r2SCAN predicts that Ca(Cu) in Al₃Cu₂ in P-3m1, no. 164 (sublattice concentration 1/12) has a density of states within about 0.4 eV of the Fermi energy of 0.271 states/eV per atom.
HSE06 predicts that AgCl₅Na₄ in R-3m, no. 166 (remark: doubtful: it includes the strain energy of another functional's geometry) has a formation enthalpy of -1.65 eV/atom.
HSE06 gives the Cu₆Pt(10-11) surface in R-3, no. 148 (film thickness 12.9 Å) (remark: doubtful: it includes the strain energy of another functional's geometry) a surface energy σ of 1.53 J/m2.
LDA predicts that the Al₅Cu(101) surface in P4/mmm, no. 123 (film thickness 13.6 Å) (remark: doubtful: it includes the strain energy of another functional's geometry) has a surface energy σ of 1.17 J/m2.
LDA gives the (10-10) surface of AgF in P63/mmc (5.3 Å film) (remark: doubtful: the cell's symmetry or starting geometry may have kept it from a lower structure) a WF of 6.20 eV.
SOGGA predicts that FeNi₃Pt₄ in I4/mmm, no. 139 has a density of states within about 0.4 eV of the Fermi energy of 1.194 states/eV per atom, a spin polarization around the Fermi energy of -34.35 % and a highest spin moment of any atom of 3.111 μB.
r2SCAN predicts that Te(S) (site 1 of 3) in a sheet of ordered PtS₁.₅Se₀.₅ (8.33% Te substitution) (remark: doubtful) has an E_vac − E_CBM of 4.36 eV.
r2SCAN predicts that Na(Nb) in A15 Nb₃Te (sublattice concentration 1/24) has a ΔE_sub of 2.45 eV.